Calculated properties

Crystal, Space group, System, Theory, Remark, Axial hyperfine parameter b of ⁹¹Zr (defined by A∥ = a + 2b) [MHz]
monoclinic ZrO2, "P21/c, monoclinic", "interstitial carbon, charge +1, spin 1/2, about C1 symmetry, nucleus: Zr with 7 O at 2.07 to 2.37 Å and 1 C at 2.34 Å, 2.34 Å from the atom with the most spin", PBEsol on HSE06 geometries, this charge is never the stable one; the isotropic part lacks core polarization, -0.57
HfZrO4, Pc, "interstitial H, polar orthorhombic phase, Hf and Zr in alternate (001) planes, charge 0, spin 1/2, about C1 symmetry, nucleus: Zr with 7 O at 2.10 to 2.29 Å and 1 H at 2.56 Å, with the most spin", DD-PBE0 on HSE06 geometries, "hardly checked against measurements for such a metal; this charge is never the stable one; the orbital term is left out, and may be large; the isotropic part lacks core polarization", -17.0